Calculated properties

Calculations on ZrMgLiNaSe$_4$ (P2/m) with SCAN yield a CBM effective mass of 0.49 mₑ.
Calculations on Rh$_2$UGe$_2$ (I4/mmm) with HSE06 yield a magnetic moment per atom of 0.00 Bohr magnetons per atom.